The reaction Ru(tmm)(CO)3 → Ru(tmm)(CO)2* + CO (Ru(tmm)(CO)3 = tricarbonyl(trimethylenemethane)ruthenium) at a full inhibitor layer of butylamine (bound by BuNH2 → C4H11N*; 1.7 per nm²), less one molecule per cell, on amorphous Si3N4 with 4.3 NH2 and 4.3 NH per nm² (1.16 nm² cell, gas at 10 Pa) was studied in transition-state theory on optB88-vdW//r2SCAN+rVV10 (remark: not checked against measurements; a lower path may exist; an unconfirmed saddle; its edge-sharing tetrahedra may be unusually reactive; one patch of a glass that a learned potential made; other bonds change too; the slab has a lower form; the top may be a constrained point on the way into the layer; with estimated vibrations), where its log10 of the site-normalized net reaction rate in s⁻¹ at 150 °C, with competing channels neglected equals -8.3, its log10 of the site-normalized net reaction rate in s⁻¹ at 250 °C, with competing channels neglected equals -6.8 and its log10 of the site-normalized net reaction rate in s⁻¹ at 350 °C, with competing channels neglected equals -5.7.
The reaction [C5H6O2]H* + Hf(NMe2)4 → [C5H6O2]Hf(NMe2)3* + HNMe2 (Hf(NMe2)4 = tetrakis(dimethylamido)hafnium) at a full inhibitor layer of acetylacetone (enol) (bound by Hacac → C5H7O2* + ½ H2; 2.5 per nm²) on Ru (0001), bare (1.57 nm² slab cell, gas phase at 10 Pa) was studied in transition-state theory on rev-vdW-DF2//r2SCAN+rVV10 (remark: not checked against measurements; with estimated vibrations), where its log10 of the site-normalized net reaction rate in s⁻¹ at 150 °C, with competing channels neglected equals -4.3, its log10 of the site-normalized net reaction rate in s⁻¹ at 250 °C, with competing channels neglected equals -4.8 and its log10 of the site-normalized net reaction rate in s⁻¹ at 350 °C, with competing channels neglected equals -5.1.
Within transition-state theory on rev-vdW-DF2//r2SCAN+rVV10, the reaction O-H* + Hf(NO3)4 → O-Hf(NO3)3* + HNO3 at a full inhibitor layer of acetic acid (bound by AcOH + OH* → C2H3O2* + H2O; 3.4 per nm²) on a-SiO2 with an OH site density of 4.1 sites/nm² (1.45 nm² slab cell, gas phase at 10 Pa) (remark: not checked against measurements; one patch of a glass that a learned potential made; the slab has a lower form; with estimated vibrations) is found to have a log10 of the site-normalized net reaction rate in s⁻¹ at 150 °C, with competing channels neglected of -8.9, a log10 of the site-normalized net reaction rate in s⁻¹ at 250 °C, with competing channels neglected of -7.9 and a log10 of the site-normalized net reaction rate in s⁻¹ at 350 °C, with competing channels neglected of -7.2.
The reaction O-H* + Hf(MeCp)2Me(OMe) → O-Hf(MeCp)2(OMe)* + CH4 (Hf(MeCp)2Me(OMe) = methoxo(methyl)bis(methylcyclopentadienyl)hafnium) at a full inhibitor layer of butanethiol (bound by BuSH + OH* → C4H9S* + H2O; 3.3 per nm²) on a-HfO2 with an OH site density of 6.7 sites/nm² (1.19 nm² slab cell, gas phase at 10 Pa) was studied in transition-state theory on optB88-vdW//r2SCAN+rVV10 (remark: not checked against measurements; a surface atom is drawn up, over an unknown barrier; an unconfirmed saddle; one patch of a glass that a learned potential made; the separated products may be too high; with estimated vibrations), where its log10 of the site-normalized net reaction rate in s⁻¹ at 150 °C, with competing channels neglected equals -21.5, its log10 of the site-normalized net reaction rate in s⁻¹ at 250 °C, with competing channels neglected equals -18.1 and its log10 of the site-normalized net reaction rate in s⁻¹ at 350 °C, with competing channels neglected equals -16.0.
The reaction O-H* + MoCl5 → O-MoCl4* + HCl at a full inhibitor layer of butylphosphonic acid (bound by BuPO3H2 + OH* → PC4H10O3* + H2O; 5.4 per nm²) on a-Al2O3 with an OH site density of 7.2 sites/nm² (1.11 nm² slab cell, gas phase at 10 Pa) was studied in transition-state theory on rev-vdW-DF2//r2SCAN+rVV10 (remark: not checked against measurements; from a constrained structure, not a true saddle; one patch of a glass that a learned potential made; the final products' energy is unknown; the reference layer relaxed to a lower form; the slab has a lower form; with estimated vibrations), where its log10 of the site-normalized net reaction rate in s⁻¹ at 250 °C, with competing channels neglected equals -91.2, its log10 of the site-normalized net reaction rate in s⁻¹ at 400 °C, with competing channels neglected equals -71.4 and its log10 of the site-normalized net reaction rate in s⁻¹ at 550 °C, with competing channels neglected equals -58.8.
The reaction Hf(NMe2)4 → Hf(NMe2)3* + NMe2* (Hf(NMe2)4 = tetrakis(dimethylamido)hafnium) at a full inhibitor layer of hexanethiol (bound by HexSH → C6H13S* + ½ H2; 6.1 per nm²), less one molecule per cell, on Cu (111), bare (1.48 nm² slab cell, gas phase at 10 Pa) was studied in transition-state theory on optB88-vdW//r2SCAN+rVV10 (remark: not checked against measurements; a surface atom is drawn up, over an unknown barrier; from a constrained structure, not a true saddle; its electronic state is in doubt; the final products' energy is unknown; with estimated vibrations), where its log10 of the site-normalized net reaction rate in s⁻¹ at 150 °C, with competing channels neglected equals -45.2, its log10 of the site-normalized net reaction rate in s⁻¹ at 250 °C, with competing channels neglected equals -37.6 and its log10 of the site-normalized net reaction rate in s⁻¹ at 350 °C, with competing channels neglected equals -32.4.
Within transition-state theory on r2SCAN+rVV10, the reaction HfCp2Cl2 → Hf(C5H5)2Cl* + Cl* (HfCp2Cl2 = dichlorobis(cyclopentadienyl)hafnium) at a full inhibitor layer of acetylacetone (enol) (bound by Hacac → C5H7O2* + ½ H2; 2.7 per nm²) on W (110), bare (1.48 nm² slab cell, gas phase at 10 Pa) (remark: not checked against measurements; a product has no bond to the surface, and might desorb; other bonds change too; the inhibitors move aside, over an unknown barrier; the product can fall back, so it assumes a further step that takes 1 s; with estimated vibrations) is found to have a log10 of the site-normalized net reaction rate in s⁻¹ at 150 °C, with competing channels neglected of -12.5, a log10 of the site-normalized net reaction rate in s⁻¹ at 250 °C, with competing channels neglected of -13.0 and a log10 of the site-normalized net reaction rate in s⁻¹ at 350 °C, with competing channels neglected of -13.3.